Within DFT (PBE), Tl4CoRhPr [Pnma] is found to have an enthalpy of formation of 0.00 eV per atom.

AgNb [Pm-3m] was studied in rSCAN (remark: doubtful: it includes the strain energy of another functional's geometry), where its enthalpy of formation equals 0.56 eV per atom.